DFT results

## Au2CuSn4 in C2/m, #12
OFR2 results
D(E) averaged from about 0.2 eV below to about 0.2 eV above E_F: 0.340 states/eV per atom

## SNF in P-421c
r2SCAN+D3(BJ) results
remark: doubtful: two programs disagree under rev-vdW-DF2
mean atomic volume: 14.0 Å³ per atom

## PtSSe in P63mc
r2SCAN+rVV10 results
formation energy per atom: -0.47 eV per atom

## Cd2Zn2STe3 in R3m, on the lattice of Mg2Zn2STe3
r²SCAN results
theoretical E_g^dir: 0.532 eV

## Mg4Zn3O7 in R-3m, R-3m order with 29% unlike pairs
LAK results
remark: doubtful: it includes the strain energy of another functional's geometry
energy difference ΔE with respect to the R-3m arrangement having 14% dissimilar-atom pairs: -0.709 meV/atom

## Mo2NbSe2Te4 in P3m1, #156
rev-vdW-DF2 results
mean atomic volume: 24.8 Å³ per atom

## fluorite-type cobalt disilicide
PBEsol+SOC results
D(E) averaged from about 0.2 eV below to about 0.2 eV above E_F: 0.340 states/eV per atom
⟨v_F⟩: 7.518 10⁵ m/s

## Mg2Zn3SSe4 in R3m, #160
MACE-MPA-0 (machine-learned potential) results
remark: without LO-TO splitting
highest Γ-point phonon frequency: 332 cm⁻¹